DFT results

| Crystal | Space group | Case | Functional | Result |
|---|---|---|---|---|
| Nb5Sn2Ge | I4/mcm | - | r2SCAN meta-GGA | imaginary part of the interband dielectric function at 0.5 eV 63; imaginary part of the interband dielectric function at 0.75 eV 53; imaginary part of the interband dielectric function at 1 eV 39; imaginary part of the interband dielectric function at 1.25 eV 32; imaginary part of the interband dielectric function at 1.5 eV 27; imaginary part of the interband dielectric function at 2 eV 22 |
| NaLiCdBr4 | Imma | - | r2SCAN+rVV10 | electron occupation of the 4d subshell per cadmium atom 10; occupied Cd 4d band center relative to the valence band maximum -6.91 eV; electron occupation of the 4p subshell per bromine atom 5.7; occupied Br 4p band center relative to the valence band maximum -1.16 eV |
| Ho5Ni2Bi | I4/mcm | - | r2SCAN meta-GGA | electron occupation of the 5d subshell per holmium atom 2.1; occupied Ho 5d band center relative to the Fermi level -1.80 eV; electron occupation of the 3d subshell per nickel atom 8.8; occupied Ni 3d band center relative to the Fermi level -2.00 eV; electron occupation of the 6s subshell per bismuth atom 1.6; occupied Bi 6s band center relative to the Fermi level -11.49 eV |
| CoGaSn intermetallic | F4̄3m, cubic | - | r2SCAN meta-GGA | 3d-projected local density of states at the Fermi level per eV per cobalt atom 1.08; 4s-projected local density of states at the Fermi level per eV per gallium atom 0.041; 4p-projected local density of states at the Fermi level per eV per gallium atom 0.32; 5s-projected local density of states at the Fermi level per eV per tin atom 0.033; 5p-projected local density of states at the Fermi level per eV per tin atom 0.34 |
| strontium calcium copper oxide (Sr₃CaCu₄O₈) | Pmmm, orthorhombic | - | r2SCAN meta-GGA | valence-band separation Ev1 − Ev2 within the VBM spin channel 0.00 eV |
| calcium cadmium chloride (CaCdCl₄) | P2/m, monoclinic | - | r2SCAN+rVV10 | electric field gradient Vzz at Ca 1.13 ×10²¹ V/m²; EFG asymmetry parameter η at the Ca site 0.28; unsigned quadrupole coupling constant (QCC) of Ca 1.11 MHz; highest ν_NQR(Ca) 0.237 MHz; electric field gradient Vzz at Cd 2.45 ×10²¹ V/m²; EFG asymmetry parameter η at the Cd site 0.43 |
| scandium tungsten iridium boride (Sc₂WIr₅B₂) | P4/mbm, tetragonal | iridium-193 Mössbauer spectra | r2SCAN meta-GGA | average isomer shift relative to Ir metal 0.58 mm/s |
| LaPdIn intermetallic | Pnma, orthorhombic | - | r2SCAN meta-GGA | DOS(EF) 0.50 per eV per atom |
| thallium cerium uranium sulfide (Tl₂CeUS₄) | P2/m, monoclinic | - | r2SCAN+rVV10 shifted to the HSE06 gap | refractive index na at 589 nm 2.36; refractive index nb at 589 nm 2.85; index of refraction at 589 nm for light polarized perpendicular to the ab-plane 2.89 |
| CaSn2Te3 | P-3m1 | - | r2SCAN+rVV10 | slope of Eg versus pressure -42.7 meV/GPa; computed band gap volume deformation potential 1.90 eV; computed derivative of the smallest direct gap with respect to ln V 1.90 eV; incompressibility K 44.5 GPa |
| Mg₃Pd₂In₂ intermetallic | R3̄m, rhombohedral | - | r2SCAN meta-GGA | modulus of rigidity 28.1 GPa; Young's modulus E 75.1 GPa; Poisson's ratio 0.34; crystal density 6.37 g/cm3; incompressibility K 72.2 GPa; A^U 0.86 |
| La₂NiIr intermetallic | P2₁/m, monoclinic | - | r2SCAN meta-GGA | reflectivity (450 nm) 54 %; reflectivity (550 nm) 58 %; reflectivity (633 nm) 59 %; reflectivity (650 nm) 59 % |
| magnesium iridium germanide (Mg₂IrGe₂) | P4/mbm, tetragonal | - | r2SCAN meta-GGA | 5d-projected local density of states at the Fermi level per eV per iridium atom 0.28; 4s-projected local density of states at the Fermi level per eV per germanium atom 0.004; 4p-projected local density of states at the Fermi level per eV per germanium atom 0.16 |
| lanthanum titanium rhodium germanide (La₂TiRh₃Ge₄) | P4̄m2, tetragonal | - | r2SCAN meta-GGA | crystal density 8.01 g/cm3 |
| Sr₂Ca₃Ag₂ intermetallic | C2/m, monoclinic | - | r2SCAN meta-GGA | formation energy per atom -0.17 eV/atom |
| C₁₄H₁₀MnN₆O₄ | Cc, monoclinic | - | r2SCAN+rVV10 | net magnetic moment μ 0.00 μB per atom |